Hf4S7O [P1]; LAK; computed widest gap near the Fermi level: 1.537 eV; computed gap between filled and empty levels: 1.537 eV
WCu [P4/nmm]; PBE; density of states within about 0.4 eV of the Fermi level: 0.656 states/eV per atom
GeSnO4 [P21/c], (001) surface, 7.7 Å film; PBE+D3; electron affinity: 6.02 eV
Cs2BrI [P4/mmm]; PBE+SOC (remark: doubtful); hole mass (harmonic mean over directions): 1.119 m_e
ScInAlGaN₄ [Pm, #6]; r2SCAN; mean electronic relative permittivity: 5.765
indium sulfide [R-3m, #166], 2D sheet, 2-layer-thick film; r²SCAN+D3(BJ); mean distance to the nearest neighbour: 2.572 Å; height between the outermost atoms: 15.00 Å; mean spacing of the layers: 8.991 Å
AuAgZn2 [Fm-3m]; PBEsol; density of states within about 0.4 eV of the Fermi level: 0.253 states/eV per atom
ZrGa₃ [I4/mmm, #139], Sc-for-Zr substitution, site fraction 1/9; PBEsol; substitution energy: 0.23 eV
NiAsSe(001) [P2₁3, #198], film 11.8 angstroms in thickness; r2SCAN; density of states within about 0.2 eV of the Fermi level: 0.460 states/eV per atom
In₅GaTe₄Se₂, 2D sheet; PBEsol; formation energy: -0.33 eV/atom
L11 NiCu [R-3m], (10-10) surface, 5.7 Å film; PW91; density of states within about 0.2 eV of the Fermi level: 1.044 states/eV per atom; spin polarisation near the Fermi level: -61.79 %; largest spin moment on one atom: 0.642 μB
CdIn₂, film with its surfaces parallel to the (001) planes, ≈8-Å-thick layer, film plane {111} in the underlying cubic frame; PBEsol; lattice constant a: 3.368 Å; lattice constant b: 5.669 Å; mean distance to the nearest neighbour: 3.189 Å; height between the outermost atoms: 5.144 Å